First-principles data

compound; space group; method; remark; mixing energy relative to HfZrTiTe6 and HfZrTiSe6 in the Cm structure [meV per atom]
HfSe3Te3TiZr; Cm, No. 8; DFT (LDA); doubtful: it includes the strain energy of another functional's geometry; 1.580